Computed values

formula	space group	case	method	remark	result
amorphous In-Ga-O with In:Ga = 1:2	-	O atom (bonded to 1 In and 2 Ga; 3.06 Å from the defect) at interstitial H (charge +1; as a hydroxyl; nearest metals Ga at 2.4 Å, Ga at 2.5 Å, In at 2.6 Å, Ga at 2.9 Å and In at 3.3 Å)	r2SCAN	not checked against measurements; a learned potential made the glass; includes a lasting rearrangement of the glass; without the cell's charged background, about 0.2 eV higher per unit of positive charge; with the core hole its sign may differ	initial-state O 1s core-level shift (CLS) from the mean O binding energy in the defect-free film -0.07 eV; initial-state ΔBE(O 1s) vs. the same atom without the defect -0.23 eV
c-silicon	-	defect pair of indium at a substitutional site and interstitial iron (In$_\text{Si}$–Fe$_\text{i}$), energetically preferred configuration in each charge state	DD-r²SCAN	-	(0/+) level relative to the valence band maximum 0.10 eV; pressure coefficient of the (+1/0) transition level relative to the valence band maximum -10 meV/GPa; ∂(E$_{CBM}$ − ε(+1/0))/∂P -7 meV/GPa
W vacancy near the interface of amorphous Al$_2$O$_3$ on monolayer WSe$_2$	-	monolayer WSe$_2$ side of interface 2, 3.2 Å in, site with 6 Se neighbours	TASK	one site in one model; includes a wider rearrangement of the stack; the carrier is trapped on other atoms nearby; not converged with the cell's size; a broken-symmetry spin state; the same calculation in HSE06 missed its lab check	U_eff (q = -2) 0.02 eV; U_eff (q = -3) 0.89 eV
Al$_2$O$_3$ on InGaZn$_4$O$_7$ (both amorphous)	-	O atom (bonded to 1 H at 0.99 Å, 1 Zn at 1.97 Å and 1 In at 2.16 Å; bonded to the added H; 6.3 Å into the amorphous InGaZn4O7 from the interface) at N on O's site with added H (charge +3; spin moment 1 μB; 5.8 Å into the amorphous InGaZn4O7 from the interface) in a stack	HSE06 ΔSCF	atoms' shifts narrowly missed their lab check; one small model of the interface; the mean of any spin-split line; includes a wider rearrangement of the stack; atoms move off their sites	O 1s core-level shift relative to the same atom in the defect-free structure 2.20 eV
α-cristobalite SiO$_2$(101) surface with 2.4 OSi(CH3)3 and 2.4 OH groups per nm²	-	Si atom (bonded to 2 Cl, and to O of the surface) of intact adsorbed SiCl2, surface concentration Γ = 0.61 nm⁻²	HSE06 ΔSCF on r²SCAN+rVV10 geometries	not checked against measurements; one of several forms of this termination; at best metastable, as a reacted form is lower	Si 2p3/2 BE shift from Si with 2 bonded Cl neighbors in SiCl$_2$ vapor -2.29 eV
cubic indium(III) oxide	-	palladium incorporated on the indium sublattice (Pd$_\text{In}$), charge 0, spin 1/2, on the In site with 6 O at a mean 2.18 Å, about Ci symmetry, nucleus: O with 1 Pd at 2.06 Å and 3 In at 2.18 to 2.24 Å, 2.06 Å from the atom with the most spin, mean of 2 alike	PBEsol on HSE06 geometries	-	¹⁷O isotropic hyperfine coupling constant -13.9 MHz; anisotropic part b of the ¹⁷O hyperfine interaction (A∥ = a$_{iso}$ + 2b) -3.24 MHz; C$_Q$(¹⁷O) -4.22 MHz; net unpaired spin inside the atomic Voronoi polyhedron 0.018 electrons
bare amorphous Al$_2$O$_3$ substrate	-	C atom (bonded to 3 H and Al; one of 2 alike) of intact adsorbed AlMe3, surface concentration Γ = 0.90 nm⁻²	r²SCAN ΔSCF on r²SCAN+rVV10 geometries	its lab check passed, but had no case like this; one small patch, and a learned potential made the glass; at best metastable, as a reacted form is lower	E$_B$(C 1s) (adsorbate-free surface E$_{vac}$ = 0, calibrated to one experimental line) 288.96 eV
a-Si$_3$N$_4$ with 4.3 NH$_2$/nm² and 4.3 NH/nm²	-	etch step (*N)3Si(OH) + H2O(g) → (*N)2Si(OH)2 + *NH (H2O breaking the Si-N back bond, with a neighbouring group of the surface as the proton's relay), cleavage of the 1.73 Å bond of the Si initially coordinated by O at 1.65 Å and N at 1.73, 1.78 and 1.79 Å, cell area 1.16 nm²	transition-state theory on rev-vdW-DF2//r²SCAN+rVV10	r2SCAN+rVV10 missed its lab check on barriers; a lower path may exist; its edge-sharing tetrahedra may be unusually reactive; one patch of a glass that a learned potential made; one site of one small amorphous model; the surface is metastable, as it has a lower form	log10 of the forward rate per vacant site (s⁻¹) from the gas at a reactant partial pressure of 1 Torr and 250 °C -10.9; log10 of the forward rate per vacant site (s⁻¹) from the gas at a reactant partial pressure of 1 Torr and 600 °C -6.3; decadic logarithm of the barrier-crossing rate constant in s⁻¹ from the adsorbed state at 25 °C -20.3; decadic logarithm of the barrier-crossing rate constant in s⁻¹ from the adsorbed state at 250 °C -6.5; decadic logarithm of the barrier-crossing rate constant in s⁻¹ from the adsorbed state at 600 °C 0.8
zircon-type ZrSiO$_4$	-	defect pair of phosphorus incorporated on the silicon sublattice and interstitial hydrogen (P$_\text{Si}$–H$_\text{i}$), energetically preferred configuration in each charge state	HSE06	not checked against measurements	lowest principal value of the force dipole tensor at defect charge q = -2, Fermi level at the top of the valence band (positive when it dilates the crystal) 5.8 eV; middle of the three eigenvalues of the elastic dipole P, charge state q = -2, Fermi level pinned at the VBM, P > 0 for expansion 9.3 eV; largest principal value of the elastic dipole tensor in charge state -2 with the Fermi level at the VBM (positive for lattice expansion) 28.7 eV
elementary step SiCl$_4$* → SiCl$_3$* + Cl* on CoSi$_2$(111) (Si termination) with PF$_3$ pre-adsorbed at 1.8 per nm²	-	slab area 1.12 × 10⁻¹⁴ cm² per cell	harmonic transition-state theory on RPBE//rev-vdW-DF2	may be too fast, as any rise to the separated fragments isn't counted; the reactant is unbound in this method, so this means little	log10(k$_1$/s⁻¹), forward step, T = 200 °C -4.7; log10(k$_1$/s⁻¹), forward step, T = 300 °C -1.7; log10(k$_1$/s⁻¹), forward step, T = 400 °C 0.4
monoclinic HfO2	P21/c	Y on Hf's site next to interstitial Cu, charge +2	r2SCAN	-	QTAIM charge of a single Hf atom 4.5 Å away from the defect centre 2.66 e; QTAIM charge of a single O atom 4.7 Å away from the defect centre -1.34 e; QTAIM charge of a single O atom 5.2 Å away from the defect centre -1.34 e
gaseous XeF3	-	name: xenon trifluoride	G0W0@ωB97X-D3(BJ)//ωB97X-D3(BJ)	not checked against measurements	ionisation energy of occupied level 7, counted from the highest, degenerate levels grouped 15.6 eV; ionisation energy of occupied level 8, counted from the highest, degenerate levels grouped 16.6 eV; ionisation energy of occupied level 9, counted from the highest, degenerate levels grouped 16.7 eV; ionisation energy of occupied level 10, counted from the highest, degenerate levels grouped 17.9 eV; ionisation energy of occupied level 11, counted from the highest, degenerate levels grouped 18.4 eV; ionisation energy of occupied level 12, counted from the highest, degenerate levels grouped 27.0 eV
short-circuited Pt/BaTiO$_3$/Pt heterostructure (tetragonal P4mm film, all layers (001)-oriented)	-	17 cation planes thick, ending in TiO2, fcc Pt strained to fit the film, abrupt single-domain model, with Al in place of all the outermost cations at its top interface, polarized toward the top interface, reached by spontaneous reversal from the opposite polarity	LDA on r²SCAN+rVV10 geometries	not checked against measurements; carriers spilled into the film in r2SCAN+rVV10, so barriers and fields reflect a pinned band edge, not the interface	out-of-plane electric field E$_z$ inside the film (negative if antiparallel to P) -1.3 MV/cm
clean GaN(0001)-2×2 with Ga adatoms	-	reaction AsH3(g) → AsH2* + H* (dissociative adsorption; AsH2 goes to the Ga rest atom and H to the Ga adatom) at an adatom and the nearest rest atom (bare Ga and bare Ga), 1.05 nm² cell	HSE06-D3(BJ)//r²SCAN+rVV10	not checked against measurements	adsorption energy before reaction, E(adsorbed) − E(separated) -1.29 eV; energy change on going from the separated reactants to the product -2.03 eV
pristine TiN(100)	-	Co atom (in C11H10Co2O5; bonded to 5 C and Co) of the adsorbed product of the step CCTBA → CO* + C11H10Co2O5* (CCTBA dissociates at its Co-C bond), surface concentration Γ = 0.86 nm⁻²	r²SCAN on r²SCAN+rVV10 geometries	the product may have lower forms; a charge-transfer final state, so the main line may lie higher	final-state partial charge on Co from Bader analysis, including the charge of the core hole 0.38 e; increase in the adsorbate's Bader electron population with the core hole (an overestimate of the charge transfer) 0.72
wurtzite aluminum nitride	-	defect pair of zinc incorporated on the aluminum sublattice and zinc incorporated on the aluminum sublattice (Zn$_\text{Al}$–Zn$_\text{Al}$), -1 charge state, S = 1/2, symmetry close to Cs	HSE06	-	total spin-up minus spin-down population of the Al atoms 0.00 electrons; total spin-up minus spin-down population of the N atoms 0.93 electrons; total spin-up minus spin-down population of the Zn atoms 0.07 electrons
gas-phase ligand exchange between TaH$_2$(CH$_3$O)$_3$ and AlH$_3$ to form TaH$_3$(CH$_3$O)$_2$ and AlH$_2$(CH$_3$O)	-	-	r²SCAN-D4//ωB97X-D3(BJ)	not checked against measurements; the saddle lies below the separated products	ΔH‡ (298 K, singlet path, vs. separated reactants) -115.5 kJ mol⁻¹
amorphous Ga-Zn-O with Ga:Zn = 2:1	-	Zn atom (neighbours O at 1.95, 1.99, 2.01 and 2.02 Å; nearest metal Zn at 2.94 Å; 2.43 Å from the defect) at interstitial H (charge +1; as a hydroxyl; nearest metals Ga at 2.4 Å, Zn at 2.4 Å, Ga at 2.6 Å, Ga at 3.1 Å and Ga at 3.3 Å)	HSE06 on r²SCAN geometries	such values missed their lab check; a learned potential made the glass	⁶⁷Zn quadrupole coupling C_Q (eQV_zz/h) 34.8 MHz; asymmetry parameter of the nuclear quadrupole interaction 0.29
H_i defect in amorphous In-Ga-Zn oxide, cation ratio In:Ga:Zn = 2:1:2	-	161-atom model no. 1, E$_F$ = E$_{CBM}$, chemical potential from ½H$_2$	r2SCAN	a learned potential made the glass; the activation energy is too high, to judge by measurements	combined formation (lowest) and long-range migration energy, E$_f$ + E$_b$, in the +1 charge state -0.08 eV
CoTi	Pm$\bar{3}$m	one C atom captured by the Ti monovacancy, C coordinated by 2 Co and 4 Ti, one Co atom displaced from its own site onto the Ti sublattice	r2SCAN	run without spin, though r2SCAN and PBEsol would make the crystal ferromagnetic	lowest of the three local vibrational mode energies of C (host atoms fixed) 75 meV; C vibrational energy ħω (middle of three modes, frozen host lattice) 76 meV; highest C vibrational frequency ħω in the rigid-lattice approximation 86 meV
O vacancy with added H near the amorphous Hf$_{0.5}$Zr$_{0.5}$O$_2$/amorphous SiO$_2$ interface	-	distance from interface 1 into the amorphous Hf$_{0.5}$Zr$_{0.5}$O$_2$: 0.3 Å	HISS	one site in one model; a metastable level in HSE06; includes a wider rearrangement of the stack; its depth differs with its charge; the same calculation in HSE06 missed its lab check	0/-1 CTL referenced to the VBM of amorphous Hf$_{0.5}$Zr$_{0.5}$O$_2$ 4.03 eV
rutile stannic oxide	-	defect pair of fluorine incorporated on the oxygen sublattice and nitrogen incorporated on the oxygen sublattice (F$_\text{O}$–N$_\text{O}$), charge +1, spin 1/2, about C2v symmetry, nucleus: N with 3 Sn at 2.09 to 2.15 Å, part of the defect and with the most spin	HSE06	-	atomic p spin population ρ$_p$ (PAW sphere) 0.593 electrons
HfZrO4	Pc	Al on Zr's site next to W on Hf's site, polar orthorhombic phase, Hf and Zr in alternate (001) planes, charge -3, spin 1, about C1 symmetry, nucleus: O with 1 Al at 1.83 Å, 1 W at 2.09 Å and 1 Zr at 2.12 Å, 2.09 Å from the atom with the most spin	DD-PBE0 on HSE06 geometries	the sign means little, as η is near 1	C$_Q$(¹⁷O) 2.95 MHz
one H2O molecule on free-standing graphene with a trivacancy	-	dissociated, chemisorbed	r²SCAN+rVV10	bonds of the sheet break open; one such state, which may not be the lowest	vertical distance from the center of mass (COM) to the sheet's midplane 0.93 Å; lateral offset d$_∥$ of the centre of mass relative to the defect centre 0.34 Å; Bader charge of the molecule's atoms together -0.88 e; distance between the closest pair of molecule O and sheet C atoms 1.25 Å; distance between the closest pair of molecule H and sheet C atoms 1.07 Å; longest O-H distance between the molecule's formerly bonded atoms 2.476 Å
reaction Pt(CH3)3(Cp)* → Pt(CH2)(CH3)2(Cp)* + H* on Si-terminated PtSi(011) (axes b < a < c) precovered with 15.8 Si per nm²	-	slab area 1.58 × 10⁻¹⁴ cm² per cell	RPBE//rev-vdW-DF2	the search may have missed a lower arrangement of the layer	E$_{TS}$ relative to the gas-phase reactant 2.15 eV
step in which adsorbed CH$_2$C(O)CCHC and adsorbed O react to give adsorbed CHC(O)CCHC and adsorbed OH on Ir(100)	-	-	optB88-vdW//rev-vdW-DF2	not checked against measurements	reaction energy at infinite separation of the adsorbed species -0.41 eV
3C-SiC	F-43m	Fe on Si's site, charge +2, 2 unpaired electrons, no free-carrier scattering, 1e20 defects/cm³	r²SCAN + T-matrix and Boltzmann transport	this method missed its lab check on dopants that give free carriers; the defect's scattering is probably a little low; leaves out scattering by the defect's spin or reorientation; may not be converged in the phonon mesh	200 K lattice thermal conductivity 410 W m⁻¹ K⁻¹; 400 K lattice thermal conductivity 202 W m⁻¹ K⁻¹; 600 K lattice thermal conductivity 139 W m⁻¹ K⁻¹
indium gallium zinc oxide (ZnInGaO$_4$)	R3m	zirconium incorporated on the indium sublattice (Zr$_\text{In}$), ordered structure, +1 charge state	HSE06 (partly with r²SCAN force constants) + T-matrix	not checked against measurements; the defect's scattering is probably a little low; a charged defect's resonance can depend on the cell's size; the change in the bonds probably reaches beyond the atoms calculated; the real, disordered material conducts heat much less well	lowest frequency of resonant phonon scattering, identified from phase shifts, sharp or broad 1.7 THz
a-In–Ga–Zn–O with cation ratio In:Ga:Zn = 3:1:1	-	O atom (bonded to 3 In; 3.35 Å from the defect) at interstitial H (charge +1; as a hydroxyl; nearest metals In at 2.5 Å, Ga at 2.6 Å, Zn at 2.6 Å, In at 2.6 Å and In at 2.7 Å)	r2SCAN	not checked against measurements; a learned potential made the glass; without the cell's charged background, about 0.2 eV higher per unit of positive charge; with the core hole its sign may differ	initial-state O 1s core-level shift (CLS) from the mean O binding energy in the defect-free film -0.02 eV; initial-state ΔBE(O 1s) vs. the same atom without the defect 0.12 eV
protolytic elimination of H$_2$ from SiHFI$_2$ + HF to form SiF$_2$I$_2$ in the gas phase	-	-	ωB97M-V//ωB97X-D3(BJ)	this method missed its lab check on activation energies	ΔH‡ (298 K, singlet path, vs. separated reactants) 126.7 kJ mol⁻¹
atomic F (one atom) on free-standing graphene with a single-ring hexavacancy lined by 6 N atoms in place of its rim carbons	-	at the transition state for permeation	r²SCAN+rVV10	-	largest harmonic wavenumber from the guest-only partial Hessian (sheet frozen) 177 cm-1
zincblende indium(III) phosphide	F$\bar{4}$3m	defect pair of nitrogen incorporated on the phosphorus sublattice and a phosphorus vacancy defect (N$_\text{P}$–v$_\text{P}$), charge -1, C1 symmetry, local vibrational mode: the 2nd highest of 3	RPBE at r²SCAN's lattice	-	harmonic frequency calculated in the 64-atom host supercell with one k-point 447 cm-1